In9Ir2La [P6/mmm, No. 191] by MACE-MPA-0 (machine-learned potential) (remark: without LO-TO splitting) -> top optical phonon 223 cm-1
BeMnTe2 [I-42d] by MACE-MPA-0 (machine-learned potential) (remark: not the ground state) -> energy of formation -0.22 eV/atom
SnSb2Te4 [R-3m, No. 166], at a pressure of 1.5 GPa by LDA (remark: doubtful: the gap is so narrow that the bands may be crossed or inverted) -> theoretical smallest direct gap 0.035 eV
AlAgSiTe4 [I-4, No. 82], +2.4% uniaxial deformation along [001], cell otherwise fixed by r²SCAN -> hole mass (harmonic mean over directions) 0.346 m_e, energy relative to the unstrained cell 2.586 meV/atom, uniaxial stress, positive in tension 1.121 GPa
SrCu3Si4O12 [Im-3] by PBEsol+SOC -> net moment 0.15 μB/atom
CdPb2Br6 [P-31m, No. 162] by rev-vdW-DF2 -> hole mass (harmonic mean over directions) 0.785 m_e
PtAgIr6 [P4/mmm] by r²SCAN -> density of states within about 0.2 eV of the Fermi level 1.443 states/eV per atom, shear modulus (Hill average) 134.3 GPa, Young's modulus (Hill average) 352.8 GPa, elastic constant C11 460.6 GPa, elastic constant C12 243.5 GPa, elastic constant C13 241.2 GPa
Al2NiPt2Ru3 [P4/mmm, No. 123] by LAK -> density of states within about 0.2 eV of the Fermi level 0.930 states/eV per atom
Fe4Co8Al3Si [Pm-3m] by r²SCAN -> net moment 1.31 μB/atom
Li6PO5I [F-43m, No. 216], +3% (001) biaxial strain, out-of-plane dimension fixed by HSE06 (remark: doubtful) -> hole mass (harmonic mean over directions) 2.996 m_e
NbKN2 [Fd-3m, No. 227] by r²SCAN -> volume 21.6 Å³/atom
AlPt2Pd4La2 [C2/m, No. 12], +1.2% [001] uniaxial strain by CHGNet 0.3.0 (machine-learned potential) -> energy relative to the unstrained cell 0.643 meV/atom, uniaxial stress, positive in tension 0.902 GPa
ScAsO4 [P21/c, No. 14] by vdW-DF-cx -> hole mass (harmonic mean over directions) 2.053 m_e
wurtzite-stannite ZnCu2GeS4, -0.8% [010] uniaxial strain by HSE06 -> theoretical band gap 1.84 eV; vs experiment: unstrained ZnCu2GeS4 (wurtz-stannite, Pmn21): band gap 2.07 eV (indirect, E parallel to a, extrapolated to 0 K, polarised optical absorption)
ZrBaSe3 [I4/mcm, No. 140] by WC -> theoretical smallest direct gap 0.724 eV
MoWS2Se2 [P-6m2, No. 187] by LDA -> hole mass (harmonic mean over directions) 0.760 m_e
Mo2Al2RuC5 [R3m, No. 160] by SevenNet-0 (machine-learned potential) -> volume 10.4 Å³/atom
AlRhCo [F-43m, No. 216] by PET-OMat-S (machine-learned potential) -> shear modulus (Hill average) 19.40 GPa, Young's modulus (Hill average) 55.52 GPa, elastic constant C11 154.6 GPa, elastic constant C12 123.6 GPa, elastic constant C44 22.51 GPa, Poisson's ratio (Hill average) 0.431
PdWTa6 [I4/mmm, No. 139] by SevenNet-0 (machine-learned potential) -> lowest optical phonon at the zone centre (negative if imaginary) 31.41 cm⁻¹
CrCu2Se4 [P-42m, No. 111] by HSE06 (remark: doubtful: it includes the strain energy of another functional's geometry) -> energy of formation -0.14 eV/atom
SnSrN2O8 [C2/m, No. 12] by HSE06 (remark: doubtful) -> hole mass (harmonic mean over directions) 2.061 m_e
ZnCu2GeS2Se2 [P1, No. 1], with the lattice vectors of Cu2ZnSnS2Se2 by r²SCAN -> mean electron mass 0.10 m_e
GaInY4N2 [P-6m2, No. 187] by BEEF-vdW -> energy of formation -1.04 eV/atom
MoLiRbO4 [P31c, No. 159], under biaxial strain of +1% in the (0001) plane by MACE-MPA-0+D3(BJ) (machine-learned potential) -> energy relative to the unstrained cell 0.664 meV/atom, mean in-plane stress, positive in tension 0.579 GPa
TiHfCd2O6 [R3, No. 146], -3% [0001] uniaxial strain by HSE06 (remark: doubtful) -> hole mass (harmonic mean over directions) 1.436 m_e
zircon-type VYO4, under biaxial strain of -2% in the (100) plane by r²SCAN (remark: doubtful: two programs disagree under PBEsol) -> energy relative to the unstrained cell 12.54 meV/atom
WSrBa2O6 [C2/m, No. 12], under biaxial strain of +0.75% in the (010) plane by r2SCAN0 -> theoretical band gap 5.34 eV
SnWS2Se2 [P3m1, No. 156] by LDA -> density of states within about 0.2 eV of the Fermi level 0.249 states/eV per atom
CsTaI6 [C2/m] by PBEsol (remark: without LO-TO splitting) -> top optical phonon 163 cm-1
Au2MgF12 [P-4m2, No. 115], at a pressure of 0.5 GPa by r2SCAN+D3(BJ) -> change in volume -1.964 %
Pd6SbTe2 [I4mm, No. 107] by r²SCAN -> energy of formation -0.38 eV/atom
PuSi [Pm-3m, No. 221] by GAM (remark: without LO-TO splitting) -> top optical phonon 284 cm-1